Computed values

ωB97M-V//ωB97X-D3(BJ) run on gas-phase bond fission of HOF yielding OH + F (remark: not checked against measurements) finished: BDE at 0 K = 2.04 eV
r²SCAN + harmonic transition-state theory run on host Zn-O bond close to the interface of an amorphous Al2O3 film on amorphous InGaZn4O7, 0.2 Å into the amorphous Al2O3 from interface 1, total charge 0, reaction: among the atoms of Zn-O + HF, a step that breaks Zn-O, O-H, O-Al, Al-O, Al-O, Al-O, Al-O and F-H and forms Ga-O, O-Al, O-Al, O-Al, Al-O, Al-F, Al-O, Al-O, Al-O, Al-F, Al-O and O-H (remark: one path at one site in one model; a more direct path may be much lower; an end point may not be fully relaxed; more than one step, with one saddle converged; the products have a lower arrangement; only H's modes are counted; no tunnelling; not checked against measurements) finished: hydrogen/deuterium rate ratio of the back reaction at 125 °C = 1.4, hydrogen/deuterium rate ratio of the back reaction at 400 °C = 1.4
r²SCAN+rVV10 on r²SCAN geometries run on single K impurity in porous organosilicate glass (SiCOH) with methyl groups numbering two-thirds of the Si atoms, mean over cells' lowest sites (remark: not checked against measurements; the glass is a bond-switching model; charge or spin leaves the guest in some cells) finished: (+/0) level relative to the valence band maximum = 5.30 eV
B3LYP-D4/C-PCM with no outer waters run on aqueous [SiF6]²⁻, octahedral, singlet finished: d(Si–F) = 1.714 Å
PBEsol ΔSCF on r²SCAN+rVV10 geometries run on (101) surface of α-cristobalite SiO2 with a single-silanol density of 4.9 nm⁻², O atom (bonded to W) of intact adsorbed WOF4, coverage 0.61 per nm² (remark: not checked against measurements) finished: O 1s core-level shift (CLS) from the line of O bound to W in gas-phase WOF4 = -1.48 eV
a mean-field microkinetic model on RPBE//rev-vdW-DF2 (worse than guessing on published processes) run on thermal ALD of TiAl on Al-terminated γ-TiAl(110) from Ti(N(CH3)2)3Cp, then Al(CH3)3, then H2, doses: 10 Pa for 2 s then 100 Pa for 10 s then 100 Pa for 10 s, with 5 s purges (remark: this model missed its lab check; the model has no sink for the precursor's carbon, so any that stays limits growth; no growth of TiAl, with solid TiC favoured; that may be false, as this functional puts deposition too far uphill) finished: net growth per cycle of aluminum at a deposition temperature of 100 °C = 0.00 atoms/nm², net growth per cycle of titanium at a deposition temperature of 100 °C = 0.00 atoms/nm²
r²SCAN+rVV10 run on (2×1) Si0.5Ge0.5(100) with one chlorine atom chemisorbed on each atom of the surface dimers, etch step (*Ge)(*Si)(*SiCl)GeCl + HCl(g) → (*Ge)(*SiCl)GeCl2 + *SiH (HCl breaking the Ge-Si back bond), at the Ge that starts bonded to Cl at 2.16, Si at 2.41, Si at 2.47 and Ge at 2.44 Å, whose 2.41 Å bond breaks, 1.22 nm² cell (remark: one random arrangement of the alloy; other bonds change too) finished: zero-point vibrational energy (ZPVE) correction to the barrier height from the adsorbed state = -0.02 eV, ZPE correction to the transition-state energy relative to the separated reactants = 0.00 eV
scalar-relativistic MP2 run on an isolated pair of neutral B and Tc atoms, lowest electronic state found, relative to the separate atoms (remark: not checked against measurements) finished: interatomic potential at 0.4 Å = 868.4 eV, interatomic potential at 0.45 Å = 625.7 eV, interatomic potential at 0.5 Å = 462.2 eV, interatomic potential at 0.6 Å = 265.9 eV, interatomic potential at 0.7 Å = 156.6 eV, interatomic potential at 0.8 Å = 91.76 eV